MACE-MPA-0 (machine-learned potential) gives La3Y3Au4Zn2 (space group I4/mmm) an aggregate shear-wave velocity V_S of 1.508 km/s and a Debye temperature (elastic) of 172.3 K.
r²SCAN predicts that B₂GaNP₂ (space group P3m1, No. 156) has an aggregate shear-wave velocity V_S of 5.982 km/s and a Debye temperature (elastic) of 862.0 K.
GGA-PBEsol gives AgCuGeHgS₃Te (space group P1, No. 1) an aggregate shear-wave velocity V_S of 1.806 km/s and a Debye temperature (elastic) of 213.3 K.
PET-OMAD-S (machine-learned potential) gives ordered Mg₀.₄Cd₀.₄Hg₀.₂Se₀.₂Te₀.₈ (space group Cm, No. 8) an aggregate shear-wave velocity V_S of 1.489 km/s and a Debye temperature (elastic) of 156.2 K.
MACE-MPA-0+D3(BJ) (machine-learned potential) predicts that ordered YAl₀.₇₅Ga₀.₂₅O₃ (space group P1̄, No. 2) has an aggregate shear-wave velocity V_S of 4.428 km/s and a Debye temperature (elastic) of 669.2 K.
PET-OMAD-S (machine-learned potential) gives In₃Sb₂Te₆Y (space group Cm, No. 8) an aggregate shear-wave velocity V_S of 1.473 km/s and a Debye temperature (elastic) of 153.9 K.
GGA-PBEsol predicts that Al₂GeNi₂Ru (space group I4/mmm, No. 139) has an aggregate shear-wave velocity V_S of 2.960 km/s and a Debye temperature (elastic) of 428.3 K.
GGA-PBEsol predicts that ordered Ba₀.₅Sr₀.₂₅Ca₀.₂₅Se (space group P2/m, No. 10) has an aggregate shear-wave velocity V_S of 2.327 km/s and a Debye temperature (elastic) of 244.5 K.